Simulation summary

DFT (r2SCAN) predicts that PrAg2Ge2 (praseodymium silver germanide) (I4/mmm, No. 139) has a mean Bader charge (Pr) of 1.57 e, a mean Bader charge (Ag) of -0.25 e and a mean Bader charge (Ge) of -0.53 e.
DFT (r2SCAN) predicts that intermetallic Sr3In4Al2 (Cm, No. 8) has a mean Bader charge (Sr) of 1.31 e, a mean Bader charge (In) of -0.89 e and a mean Bader charge (Al) of -0.18 e.
DFT (r2SCAN) predicts that intermetallic Y2Mg3Ag (Pmm2, No. 25) has a mean Bader charge (Y) of 1.17 e and a mean Bader charge (Ag) of -2.28 e.
DFT (r2SCAN) predicts that YZrPSe (R3m, No. 160) has a mean Bader charge (Y) of 1.64 e, a mean Bader charge (Zr) of 1.73 e, a mean Bader charge (P) of -2.00 e and a mean Bader charge (Se) of -1.37 e.
DFT (r2SCAN) predicts that Ti4C3N (R-3m, No. 166) has a mean Bader charge (Ti) of 1.82 e, a mean Bader charge (C) of -1.84 e and a mean Bader charge (N) of -1.74 e.
DFT (r2SCAN) predicts that Ti6IrC4 (titanium iridium carbide) (Cmcm, No. 63) has a mean Bader charge (Ti) of 1.63 e, a mean Bader charge (Ir) of -2.13 e and a mean Bader charge (C) of -1.92 e.
r2SCAN+rVV10 gives La3N2 (lanthanum nitride) (R-3m, No. 166) a mean Bader charge (La) of 1.27 e and a mean Bader charge (N) of -1.81 e.
DFT (r2SCAN) gives intermetallic Ru3GaAl2 (Cmmm, No. 65) a mean Bader charge (Ru) of -1.54 e, a mean Bader charge (Ga) of 0.48 e and a mean Bader charge (Al) of 2.07 e.